Computed values

formula & space group & theory & result \\
\hline
ZnInAsTe & R3m & r2SCAN+rVV10 & absolute value of eQV_zz/h at the indium nucleus 169 MHz; highest NQR transition frequency for In 28.2 MHz; V$_{zz}$(As) -5.93 ×10²¹ V/m²; electric field gradient asymmetry η at the arsenic nucleus 0.00; absolute value of eQV_zz/h at the arsenic nucleus 44.6 MHz; highest NQR transition frequency for As 22.3 MHz \\
ScFePH & No. 129 & r²SCAN & shortest Sc–H distance 2.15 angstrom; shortest Fe–P distance 2.37 angstrom \\
Zr$_{2}$CoGa$_{3}$ & No. 194 & r²SCAN & average Bader volume of Zr 15.7 Å^3; average Bader volume of Co 15.2 Å^3; average Bader volume of Ga 16.8 Å^3 \\
VCrIrAl & F-43m & r²SCAN & intensity reflection coefficient at 450 nm 52 %; intensity reflection coefficient at 550 nm 56 %; intensity reflection coefficient at 633 nm 50 %; intensity reflection coefficient at 650 nm 50 % \\
Yb$_{4}$Ni$_{10}$Ga$_{21}$ & No. 12 & r²SCAN & resistivity–mean free path product along the worst axis 60.5 ×10⁻¹⁶ Ω m² \\
CaAu & Pnma & r²SCAN & stiffness matrix element C$_{44}$ 28.1 GPa; stiffness matrix element C$_{55}$ 19.8 GPa; stiffness matrix element C$_{66}$ 30.6 GPa \\
NiVO$_{3}$ & No. 2 & r2SCAN+U & formation energy per atom -1.98 eV per atom \\
Mg$_{4}$PdIn & No. 140 & r²SCAN & N(E$_{F}$) 0.32 per eV per atom \\
ScPtAlSi & No. 12 & r²SCAN & ⟨q$_{Bader}$⟩(Sc) 1.57 e; ⟨q$_{Bader}$⟩(Pt) -2.75 e; ⟨q$_{Bader}$⟩(Al) 1.22 e; ⟨q$_{Bader}$⟩(Si) -0.04 e \\
K$_{3}$U$_{4}$O$_{12}$ & No. 166 & r2SCAN+U & oxygen 2p occupation number per atom 4.6; VBM-referenced center of mass of the occupied O 2p partial DOS -2.78 eV \\
LaMgNiGe$_{2}$ & No. 129 & r²SCAN & mean atomic volume 19.6 Å3/atom \\
Ca3Ag4Bi4 & Immm & r2SCAN+rVV10 & unscreened Drude plasma frequency ħω_p 2.85 eV; smallest eigenvalue of the unscreened plasma frequency tensor 1.80 eV; ħω of the lowest plasmon 11.05 eV; α$_{s}$ (opaque sample) 53 %; T$_{lum}$ (film thickness 10 nm) 22 %; spectral width of the indefinite-permittivity range 0.04 eV \\